We ran PBEsol ΔSCF on r2SCAN+rVV10 geometries on a surface Zn atom (bonded to 3 O, and to Cl of the adsorbate; 1.3 Å below the adsorbate-free surface's top heavy atom; one of 2 alike) beside reacted TaCl5 (split into Cl4Ta (on O and Zn) and Cl (on Zn)) on hydroxylated (0001) slab of wurtzite ZnO (bridging OH: 5.6 nm⁻²) (coverage 0.92 per nm²) (remark: its lab check passed, but had no case like this; the slab has an unscreened polarization field; the slab's own field lowers the top's lines by roughly 0.2 eV against the substrate's; other products may be lower) and found that its XPS chemical shift of Zn 2p3/2 from the substrate component is 0.22 eV.